First-principles data

gaseous In(allyl), name: (allyl)indium; ωB97M-V//ωB97X-D3(BJ) (remark: a structure keeps a stray imaginary mode); C 2p weight in the hole orbital created by vertical ionization: 82 %; In 5p weight in the hole orbital created by vertical ionization: 13 %; r_rms (ionized orbital, vertical ionization): 1.9 Å
gaseous IrCp(C2H4)(CO), name: carbonyl(cyclopentadienyl)(ethylene)iridium; ωB97M-V//ωB97X-D3(BJ); C 2p weight in the hole orbital created by vertical ionization: 63 %; Ir 5d weight in the hole orbital created by vertical ionization: 25 %; O 2p weight in the hole orbital created by vertical ionization: 8 %; r_rms (ionized orbital, vertical ionization): 2.1 Å
gaseous Y(vinyl)Cl2, name: dichloro(vinyl)yttrium; ωB97M-V//ωB97X-D3(BJ); C 2p weight in the hole orbital created by vertical ionization: 62 %; H 1s weight in the hole orbital created by vertical ionization: 10 %; Y 4d weight in the hole orbital created by vertical ionization: 9 %; C 2s weight in the hole orbital created by vertical ionization: 8 %; Cl 3p weight in the hole orbital created by vertical ionization: 5 %; proportion of the orbital vacated on vertical ionisation lying outside the occupied shells of the free atoms: 5 %
gaseous GeCpMe3, name: (cyclopentadienyl)trimethylgermane; ωB97M-V//ωB97X-D3(BJ); C 2p weight in the hole orbital created by vertical ionization: 99 %; r_rms (ionized orbital, vertical ionization): 1.7 Å